Computed values

BaMg2Bi2 (space group I4/mmm, tetragonal); DFT (r2SCAN); hole mass (harmonic mean over directions): 0.183 m_e
Si2C (space group I-4m2, tetragonal), neutral silicon monovacancy (next to 4 C), supercell size: 54 atoms; DFT (PBEsol); density of states within about 0.4 eV of the Fermi level: 0.202 states/eV per atom
BeH2 (space group I-42d), (110) surface, 8.3 Å film; r²SCAN+rVV10; ionization potential: 7.9 eV
SrCa2In4O9 (space group R32, rhombohedral); hybrid DFT (HSE06); density: 5.688 g/cm³; mean distance to the nearest neighbour: 2.185 Å; lattice constant a: 5.687 Å; lattice constant c: 24.11 Å; mean distance from Sr to its 3 nearest neighbours: 2.400 Å; mean distance from Ca to its 3 nearest neighbours: 2.368 Å